## GaBSb2 (P-4m2), neutral Sb-on-Ga antisite, 64-atom cell
GGA-PBE results
remark: doubtful
net spin magnetization integrated over the cell: 0.240 Bohr magnetons
maximum local spin moment: 0.014 Bohr magnetons